Simulation summary

## CuIr2Ca2 (space group Immm, no. 71)
r²SCAN results
median phonon energy weighted by contribution to the resistivity at 77 K: 12 meV

## ordered Sr0.75Ca0.25S (space group Cmmm, no. 65), mobile holes (h⁺)
HSE06+SOC results
maximum PF/τ at 300 K: 10 ×10¹⁰ W/(m K² s)
maximum PF/τ at 600 K: 32 ×10¹⁰ W/(m K² s)
maximum PF/τ at 900 K: 55 ×10¹⁰ W/(m K² s)

## YCuSeS (space group P3m1)
r2SCAN+SOC results
Seebeck coefficient S (undoped, DOS scattering, 900 K): 501 uV/K

## SnMgCu2S4 (space group I-42m, no. 121)
r²SCAN results
remark: without LO-TO splitting
ω_max(Γ): 367 cm-1

## TaBiO4 (space group Pnc2, no. 30)
r²SCAN results
hole–LO-phonon Fröhlich coupling αh: 3.06
binding energy of the hole polaron: 197 meV
m* (hole polaron): 2.9 mₑ
mean polar LO phonon energy: 62 meV

## ordered W0.75Mo0.25 (space group Fm-3m, no. 225)
PBEsol+SOC results
maximum phonon energy: 31 meV

## Y3Ag3HfSe8 (space group R-3m)
r2SCAN+rVV10 results
remark: has imaginary modes; without LO-TO splitting
ω_max(Γ): 214 cm-1

## ordered Mg0.2Cd0.8S (space group I-4, no. 82), conduction electrons
HSE06+SOC results
thermopower at 900 K for a doping level of 1e+18 cm⁻³: -435 uV/K
thermopower at 900 K for a doping level of 1e+19 cm⁻³: -242 uV/K
thermopower at 900 K for a doping level of 1e+20 cm⁻³: -90 uV/K